Simulation summary

DFT (PBEsol) run on MgHf2C in R3m, on the lattice of MgTi2C finished: density of states within about 0.2 eV of the Fermi level = 0.684 states/eV per atom, mean Fermi velocity = 2.907 10⁵ m/s, elastic constant C11 = 292.1 GPa, elastic constant C12 = 134.0 GPa, elastic constant C13 = 113.9 GPa, elastic constant C33 = 275.1 GPa
r2SCAN meta-GGA run on Cr6IrRh in Pm-3, +2% biaxial strain in the (001) plane finished: density of states within about 0.2 eV of the Fermi level = 1.485 states/eV per atom, mean in-plane stress, positive in tension = 9.337 GPa
r2SCAN meta-GGA run on Ag₂CuIn in P3m1, 12 GPa (remark: doubtful) finished: density of states within about 0.2 eV of the Fermi level = 0.236 states/eV per atom, mean Fermi velocity = 11.37 10⁵ m/s
DFT-LDA run on ordered MnAl₁.₅Ga₁.₅ in Cmm2 finished: density of states within about 0.2 eV of the Fermi level = 0.463 states/eV per atom, spin polarisation near the Fermi level = -7.71 %, largest spin moment on one atom = 1.683 μB
optB86b-vdW run on C₃Cr₂Ta₂Ti₂ in C2/m finished: density of states within about 0.2 eV of the Fermi level = 0.447 states/eV per atom
DFT (PBEsol) run on Co₄Ga₂MgTa in P4/mmm, uniaxial [110] strain of +2.25% finished: density of states within about 0.2 eV of the Fermi level = 0.717 states/eV per atom, spin polarisation near the Fermi level = 13.90 %, largest spin moment on one atom = 0.166 μB, energy relative to the unstrained cell = 1.509 meV/atom, uniaxial stress, positive in tension = 0.897 GPa
DFT (PBEsol) run on Cu₅SiSn in P4/mmm, uniaxial [110] strain of -2% finished: density of states within about 0.2 eV of the Fermi level = 0.284 states/eV per atom, energy relative to the unstrained cell = 1.691 meV/atom, uniaxial stress, positive in tension = -1.931 GPa
DFT (PBEsol) run on CrFe₄Rh in F4̄3m (remark: doubtful) finished: density of states within about 0.2 eV of the Fermi level = 0.835 states/eV per atom, spin polarisation near the Fermi level = 19.09 %, largest spin moment on one atom = 2.180 μB, magnetocrystalline anisotropy (positive for an easy axis) = 0.000 meV/atom, magnetocrystalline anisotropy per volume (positive for an easy axis) = 0.000 MJ/m³, orbital moment of the most magnetic element = 0.009 μB
r2SCAN meta-GGA run on CuMgSb₂ in P4/nmm finished: density of states within about 0.2 eV of the Fermi level = 0.408 states/eV per atom
HSE06 hybrid DFT run on Cu₄LaMg₂Sm in P6̄m2, uniaxial [0001] strain of +1% finished: density of states within about 0.2 eV of the Fermi level = 0.517 states/eV per atom, spin polarisation near the Fermi level = 18.22 %, largest spin moment on one atom = 5.712 μB
DFT (PBEsol) run on CrIr₂Zn in P4/mmm finished: density of states within about 0.2 eV of the Fermi level = 0.679 states/eV per atom, mean Fermi velocity = 4.885 10⁵ m/s, shear modulus (Hill average) = 134.1 GPa, Young's modulus (Hill average) = 345.1 GPa, elastic constant C11 = 542.9 GPa, elastic constant C12 = 111.5 GPa
v2-sregTM run on YZr₈ in P6/mmm, lattice parameters set to ScZr₈ values finished: density of states within about 0.2 eV of the Fermi level = 0.704 states/eV per atom
DFT-LDA run on BeCuHgS₃ in Imm2 finished: density of states within about 0.2 eV of the Fermi level = 0.374 states/eV per atom
LDA+SOC run on Al₂WZr₂ in P4/mbm finished: density of states within about 0.2 eV of the Fermi level = 0.659 states/eV per atom
r2SCAN meta-GGA run on BeCuSe₂ in I4̄2d, ε = +1% along [110], all other strain components zero finished: density of states within about 0.2 eV of the Fermi level = 0.685 states/eV per atom, energy relative to the unstrained cell = 0.617 meV/atom, uniaxial stress, positive in tension = 1.200 GPa
DFT (PBEsol) run on CuSnBi in R-3m, at 3 GPa (remark: doubtful) finished: density of states within about 0.2 eV of the Fermi level = 0.367 states/eV per atom
r2SCAN meta-GGA run on In₄Sc in P2₁/m, lattice parameters set to YIn₄ values finished: density of states within about 0.2 eV of the Fermi level = 0.463 states/eV per atom
PBEsol+SOC run on B₂Co₃Ho in P6/mmm (remark: doubtful) finished: density of states within about 0.2 eV of the Fermi level = 1.138 states/eV per atom
MVS run on CuPd₄ in I4/m finished: density of states within about 0.2 eV of the Fermi level = 1.627 states/eV per atom
r2SCAN meta-GGA run on Cu₃Se₂ in R32, 4 GPa finished: density of states within about 0.2 eV of the Fermi level = 0.814 states/eV per atom
BEEF-vdW run on Cu₆InPt in P6̄m2, 2.5 GPa finished: density of states within about 0.2 eV of the Fermi level = 0.342 states/eV per atom
DFT-LDA run on Ba₂IrO₆Sc in Fm3̄m finished: density of states within about 0.2 eV of the Fermi level = 0.687 states/eV per atom
DFT (PBEsol) run on AgAuCe₂Si₂ in P3m1, uniaxial [11̄00] strain of -4.5% (remark: doubtful: the average over energy may be far from the value at the Fermi level itself, and can even change the other way) finished: density of states within about 0.2 eV of the Fermi level = 2.753 states/eV per atom
rSCAN run on CrRuTi₂ in Fm3̄m finished: density of states within about 0.2 eV of the Fermi level = 0.792 states/eV per atom, mean Fermi velocity = 3.553 10⁵ m/s, spin polarisation near the Fermi level = -76.18 %, largest spin moment on one atom = 2.563 μB
BEEF-vdW run on Cu₂HgSSnTe₃ in Cm, ε = +3% along [010], all other strain components zero finished: density of states within about 0.2 eV of the Fermi level = 0.069 states/eV per atom
optPBE-vdW run on Bi₂Te₃ in C2/m finished: density of states within about 0.2 eV of the Fermi level = 0.063 states/eV per atom
HSE06 hybrid DFT run on wilkmanite (Ni3Se4) in C2/m finished: density of states within about 0.2 eV of the Fermi level = 0.390 states/eV per atom
DFT-LDA run on FeSi in Pm3̄m finished: density of states within about 0.2 eV of the Fermi level = 0.344 states/eV per atom, mean Fermi velocity = 1.891 10⁵ m/s
DFT (PBEsol) run on N₃VZr₂ in Immm, uniaxial [100] strain of +0.5% finished: density of states within about 0.2 eV of the Fermi level = 0.506 states/eV per atom, spin polarisation near the Fermi level = 25.09 %, largest spin moment on one atom = 1.118 μB, energy relative to the unstrained cell = 0.305 meV/atom, uniaxial stress, positive in tension = 1.740 GPa
OFR2 run on SnTe₄Y₄ in C2/m, +1.5% biaxial strain parallel to (100) finished: density of states within about 0.2 eV of the Fermi level = 0.065 states/eV per atom
mBEEF run on MoCo3Si5 in P3m1 finished: density of states within about 0.2 eV of the Fermi level = 0.177 states/eV per atom
DFT-LDA run on Ge₆MoTi₂ in C222 finished: density of states within about 0.2 eV of the Fermi level = 0.341 states/eV per atom